Relaxed structures from a DFT study of Hf(CH3) adsorbed on Hf/N-terminated HfN(100)

They can include metastable forms and reference structures, such as a clean host or a free molecule. Learned potentials proposed many of the starting structures, and made any amorphous part.

A slab (CH3Hf41N40, net moment 0.7 μB), relaxed in rev-vdW-DF2 with the first 40 atoms held:
85
Lattice="10.1277 0 0 0 10.1277 0 0 0 25" pbc="T T F"
N 0.01 0 6
Hf 5.074 0 6
N 3.048 1.013 6
Hf 8.112 1.013 6
Hf 1.023 2.026 6
N 6.087 2.026 6
Hf 4.061 3.038 6
N 9.125 3.038 6
N 2.035 4.051 6
Hf 7.099 4.051 6
Hf 0.01 5.064 6
N 5.074 5.064 6
Hf 3.048 6.077 6
N 8.112 6.077 6
N 1.023 7.089 6
Hf 6.087 7.089 6
N 4.061 8.102 6
Hf 9.125 8.102 6
Hf 2.035 9.115 6
N 7.099 9.115 6
Hf 0.01 0 8.265
N 5.074 0 8.265
Hf 3.048 1.013 8.265
N 8.112 1.013 8.265
N 1.023 2.026 8.265
Hf 6.087 2.026 8.265
N 4.061 3.038 8.265
Hf 9.125 3.038 8.265
Hf 2.035 4.051 8.265
N 7.099 4.051 8.265
N 0.01 5.064 8.265
Hf 5.074 5.064 8.265
N 3.048 6.077 8.265
Hf 8.112 6.077 8.265
Hf 1.023 7.089 8.265
N 6.087 7.089 8.265
Hf 4.061 8.102 8.265
N 9.125 8.102 8.265
N 2.035 9.115 8.265
Hf 7.099 9.115 8.265
Hf 8.116 0.993 10.519
Hf 1.017 2.014 10.521
Hf 4.061 3.036 10.524
Hf 7.104 4.061 10.519
Hf 0.007 5.089 10.525
Hf 3.032 6.083 10.524
Hf 6.107 7.095 10.517
Hf 2.013 9.107 10.524
Hf 5.088 10.124 10.522
N 0.006 0 10.572
N 3.048 1.006 10.555
N 6.092 2.027 10.557
N 9.125 3.041 10.562
N 2.031 4.049 10.553
N 5.07 5.069 10.556
N 8.114 6.077 10.573
N 1.023 7.093 10.557
N 4.061 8.101 10.559
Hf 9.125 8.102 10.622
N 7.103 9.112 10.573
Hf 3.06 1.02 12.704
Hf 6.079 2.034 12.707
Hf 9.122 3.04 12.705
Hf 2.04 4.037 12.697
Hf 5.062 5.055 12.701
Hf 4.064 8.107 12.7
Hf 0.029 0.042 12.81
N 5.061 0.006 12.848
N 8.099 1.056 12.786
N 4.059 3.038 12.849
N 0.018 5.03 12.802
Hf 8.084 6.041 12.809
N 3.063 6.069 12.833
Hf 1.056 7.07 12.821
N 6.044 7.073 12.784
N 9.124 8.102 12.79
N 2.069 9.129 12.8
Hf 7.06 9.137 12.806
N 1.024 2.034 12.855
N 7.093 4.045 12.854
Hf 9.136 8.098 14.868
H 1.928 6.637 15.183
C 0.947 7.124 15.338
H 0.345 6.4 15.949
H 1.159 8.028 15.967

A slab (CH3Hf41N40, net moment 1.6 μB), relaxed in rev-vdW-DF2 with the first 40 atoms held:
85
Lattice="10.1277 0 0 0 10.1277 0 0 0 25" pbc="T T F"
N 0.01 0 6
Hf 5.074 0 6
N 3.048 1.013 6
Hf 8.112 1.013 6
Hf 1.023 2.026 6
N 6.087 2.026 6
Hf 4.061 3.038 6
N 9.125 3.038 6
N 2.035 4.051 6
Hf 7.099 4.051 6
Hf 0.01 5.064 6
N 5.074 5.064 6
Hf 3.048 6.077 6
N 8.112 6.077 6
N 1.023 7.089 6
Hf 6.087 7.089 6
N 4.061 8.102 6
Hf 9.125 8.102 6
Hf 2.035 9.115 6
N 7.099 9.115 6
Hf 0.01 0 8.265
N 5.074 0 8.265
Hf 3.048 1.013 8.265
N 8.112 1.013 8.265
N 1.023 2.026 8.265
Hf 6.087 2.026 8.265
N 4.061 3.038 8.265
Hf 9.125 3.038 8.265
Hf 2.035 4.051 8.265
N 7.099 4.051 8.265
N 0.01 5.064 8.265
Hf 5.074 5.064 8.265
N 3.048 6.077 8.265
Hf 8.112 6.077 8.265
Hf 1.023 7.089 8.265
N 6.087 7.089 8.265
Hf 4.061 8.102 8.265
N 9.125 8.102 8.265
N 2.035 9.115 8.265
Hf 7.099 9.115 8.265
Hf 8.094 1.009 10.519
Hf 1.034 2.024 10.523
Hf 4.065 3.02 10.519
Hf 7.098 4.041 10.521
Hf 0.01 5.064 10.529
Hf 3.05 6.088 10.524
Hf 6.082 7.109 10.52
Hf 9.114 8.104 10.523
Hf 2.055 9.12 10.52
N 0.01 0 10.561
Hf 5.075 0.001 10.606
N 3.05 1.009 10.574
N 6.084 2.024 10.575
N 9.127 3.032 10.555
N 2.042 4.053 10.555
N 5.074 5.064 10.561
N 8.106 6.075 10.555
N 1.021 7.096 10.554
N 4.065 8.105 10.575
N 7.098 9.118 10.575
Hf 0.011 -0.001 12.707
Hf 9.135 3.046 12.705
Hf 2.028 4.061 12.706
Hf 5.074 5.064 12.706
Hf 8.12 6.067 12.705
Hf 1.013 7.081 12.705
N 5.074 0 12.778
Hf 3.021 1.031 12.803
N 8.151 1.026 12.791
Hf 6.104 2.054 12.801
N 4.048 3.077 12.791
N 6.1 7.052 12.792
Hf 4.042 8.071 12.801
N 1.998 9.101 12.792
Hf 7.128 9.098 12.803
N 1.017 2.027 12.855
N 7.101 4.056 12.854
N 0.01 5.064 12.856
N 3.046 6.07 12.857
N 9.13 8.1 12.855
Hf 5.088 0.032 14.975
C 5.3 0.488 17.158
H 6.352 0.615 17.479
H 4.764 1.403 17.474
H 4.887 9.787 17.77

A slab (CH3Hf41N40, net moment 0.7 μB), relaxed in rev-vdW-DF2 with the first 40 atoms held:
85
Lattice="10.1277 0 0 0 10.1277 0 0 0 25" pbc="T T F"
N 0.01 0 6
Hf 5.074 0 6
N 3.048 1.013 6
Hf 8.112 1.013 6
Hf 1.023 2.026 6
N 6.087 2.026 6
Hf 4.061 3.038 6
N 9.125 3.038 6
N 2.035 4.051 6
Hf 7.099 4.051 6
Hf 0.01 5.064 6
N 5.074 5.064 6
Hf 3.048 6.077 6
N 8.112 6.077 6
N 1.023 7.089 6
Hf 6.087 7.089 6
N 4.061 8.102 6
Hf 9.125 8.102 6
Hf 2.035 9.115 6
N 7.099 9.115 6
Hf 0.01 0 8.265
N 5.074 0 8.265
Hf 3.048 1.013 8.265
N 8.112 1.013 8.265
N 1.023 2.026 8.265
Hf 6.087 2.026 8.265
N 4.061 3.038 8.265
Hf 9.125 3.038 8.265
Hf 2.035 4.051 8.265
N 7.099 4.051 8.265
N 0.01 5.064 8.265
Hf 5.074 5.064 8.265
N 3.048 6.077 8.265
Hf 8.112 6.077 8.265
Hf 1.023 7.089 8.265
N 6.087 7.089 8.265
Hf 4.061 8.102 8.265
N 9.125 8.102 8.265
N 2.035 9.115 8.265
Hf 7.099 9.115 8.265
Hf 8.128 1.007 10.524
Hf 1.026 2.001 10.525
Hf 4.056 3.028 10.519
Hf 7.1 4.053 10.524
Hf 0.016 5.075 10.521
Hf 3.045 6.096 10.519
Hf 6.073 7.093 10.521
Hf 9.148 8.11 10.524
Hf 5.053 10.123 10.517
N 3.046 1.012 10.573
N 6.09 2.02 10.556
N 9.13 3.04 10.553
N 2.036 4.048 10.562
N 5.068 5.062 10.557
N 8.113 6.084 10.555
N 1.027 7.089 10.573
N 4.057 8.105 10.574
Hf 2.036 9.115 10.622
N 7.099 9.116 10.559
N 0.01 10.124 10.558
Hf 6.098 2.034 12.701
Hf 9.12 3.053 12.697
Hf 2.039 4.049 12.706
Hf 5.082 5.056 12.707
Hf 8.101 6.069 12.704
Hf 7.096 9.11 12.7
N 5.117 0.016 12.784
Hf 10.106 0.018 12.821
Hf 3.076 1.047 12.81
N 8.097 1.02 12.832
N 1.015 2.06 12.802
N 3.062 6.033 12.785
Hf 1.005 7.048 12.81
N 6.099 7.084 12.847
Hf 4.099 8.08 12.806
N 9.092 8.088 12.8
N 2.037 9.114 12.79
N 4.068 3.044 12.854
N 7.102 4.051 12.851
N 0.009 5.055 12.855
Hf 2.024 9.119 14.869
H 9.231 0.449 15.177
C 0.083 10.089 15.337
H 0.679 0.682 15.956
H 9.994 9.181 15.96

A slab (CH3Hf41N40, net moment 1.6 μB), relaxed in rev-vdW-DF2 with the first 40 atoms held:
85
Lattice="10.1277 0 0 0 10.1277 0 0 0 25" pbc="T T F"
N 0.01 0 6
Hf 5.074 0 6
N 3.048 1.013 6
Hf 8.112 1.013 6
Hf 1.023 2.026 6
N 6.087 2.026 6
Hf 4.061 3.038 6
N 9.125 3.038 6
N 2.035 4.051 6
Hf 7.099 4.051 6
Hf 0.01 5.064 6
N 5.074 5.064 6
Hf 3.048 6.077 6
N 8.112 6.077 6
N 1.023 7.089 6
Hf 6.087 7.089 6
N 4.061 8.102 6
Hf 9.125 8.102 6
Hf 2.035 9.115 6
N 7.099 9.115 6
Hf 0.01 0 8.265
N 5.074 0 8.265
Hf 3.048 1.013 8.265
N 8.112 1.013 8.265
N 1.023 2.026 8.265
Hf 6.087 2.026 8.265
N 4.061 3.038 8.265
Hf 9.125 3.038 8.265
Hf 2.035 4.051 8.265
N 7.099 4.051 8.265
N 0.01 5.064 8.265
Hf 5.074 5.064 8.265
N 3.048 6.077 8.265
Hf 8.112 6.077 8.265
Hf 1.023 7.089 8.265
N 6.087 7.089 8.265
Hf 4.061 8.102 8.265
N 9.125 8.102 8.265
N 2.035 9.115 8.265
Hf 7.099 9.115 8.265
Hf 5.063 0.002 10.522
Hf 8.132 1.018 10.52
Hf 4.043 3.034 10.519
Hf 7.111 4.05 10.523
Hf 0.014 5.045 10.519
Hf 3.047 6.066 10.521
Hf 6.087 7.089 10.53
Hf 9.127 8.114 10.524
Hf 2.031 9.134 10.519
N 0.014 0.002 10.575
N 3.047 1.016 10.575
Hf 1.024 2.026 10.606
N 6.087 2.026 10.561
N 9.127 3.035 10.575
N 2.032 4.05 10.575
N 5.075 5.057 10.555
N 8.119 6.078 10.555
N 1.023 7.09 10.561
N 4.055 8.101 10.555
N 7.098 9.122 10.554
Hf 6.088 2.025 12.707
Hf 5.084 5.072 12.705
Hf 8.104 6.087 12.706
Hf 1.023 7.09 12.706
Hf 4.069 8.093 12.705
Hf 7.09 9.107 12.705
Hf 3.076 0.996 12.803
N 8.075 0.999 12.792
N 1.022 2.025 12.778
N 4.1 3.051 12.791
Hf 9.097 3.058 12.803
Hf 2.053 4.079 12.801
N 10.124 5.102 12.79
N 2.049 9.076 12.791
Hf 10.12 10.097 12.801
N 7.093 4.053 12.855
N 3.05 6.082 12.854
N 6.086 7.09 12.856
N 9.123 8.096 12.857
N 5.079 10.126 12.855
Hf 1.046 2.049 14.975
C 1.389 2.393 17.162
H 2.439 2.619 17.427
H 0.78 3.229 17.559
H 1.105 1.497 17.753

A slab (CH3Hf41N40, net moment 1.6 μB), relaxed in rev-vdW-DF2 with the first 40 atoms held:
85
Lattice="10.1277 0 0 0 10.1277 0 0 0 25" pbc="T T F"
N 0.01 0 6
Hf 5.074 0 6
N 3.048 1.013 6
Hf 8.112 1.013 6
Hf 1.023 2.026 6
N 6.087 2.026 6
Hf 4.061 3.038 6
N 9.125 3.038 6
N 2.035 4.051 6
Hf 7.099 4.051 6
Hf 0.01 5.064 6
N 5.074 5.064 6
Hf 3.048 6.077 6
N 8.112 6.077 6
N 1.023 7.089 6
Hf 6.087 7.089 6
N 4.061 8.102 6
Hf 9.125 8.102 6
Hf 2.035 9.115 6
N 7.099 9.115 6
Hf 0.01 0 8.265
N 5.074 0 8.265
Hf 3.048 1.013 8.265
N 8.112 1.013 8.265
N 1.023 2.026 8.265
Hf 6.087 2.026 8.265
N 4.061 3.038 8.265
Hf 9.125 3.038 8.265
Hf 2.035 4.051 8.265
N 7.099 4.051 8.265
N 0.01 5.064 8.265
Hf 5.074 5.064 8.265
N 3.048 6.077 8.265
Hf 8.112 6.077 8.265
Hf 1.023 7.089 8.265
N 6.087 7.089 8.265
Hf 4.061 8.102 8.265
N 9.125 8.102 8.265
N 2.035 9.115 8.265
Hf 7.099 9.115 8.265
Hf 5.069 0.018 10.519
Hf 8.102 1.014 10.521
Hf 1.042 2.03 10.52
Hf 7.081 4.047 10.519
Hf 0.021 5.062 10.524
Hf 3.053 6.058 10.52
Hf 6.085 7.078 10.523
Hf 9.125 8.102 10.53
Hf 2.037 9.126 10.523
N 0.009 0.007 10.555
N 3.052 1.014 10.575
N 6.085 2.029 10.575
Hf 4.062 3.038 10.605
N 9.125 3.038 10.561
N 2.038 4.048 10.575
N 5.07 5.062 10.575
N 8.114 6.07 10.555
N 1.03 7.091 10.554
N 4.061 8.102 10.561
N 7.093 9.114 10.555
Hf 9.125 3.038 12.706
Hf 8.123 6.085 12.706
Hf 1.015 7.099 12.705
Hf 4.061 8.102 12.707
Hf 7.107 9.105 12.705
Hf 0 10.12 12.705
Hf 3.032 0.985 12.803
N 0.984 2.013 12.791
Hf 6.114 2.009 12.802
N 4.06 3.039 12.778
Hf 2.005 4.07 12.801
N 7.138 4.065 12.79
Hf 5.093 5.091 12.804
N 3.035 6.114 12.792
N 5.087 10.089 12.79
N 8.117 1.012 12.854
N 0.004 5.066 12.857
N 6.088 7.095 12.855
N 9.125 8.103 12.856
N 2.034 9.11 12.855
Hf 4.085 3.022 14.976
C 4.458 2.772 17.172
H 4.592 1.716 17.477
H 5.355 3.315 17.526
H 3.606 3.16 17.767
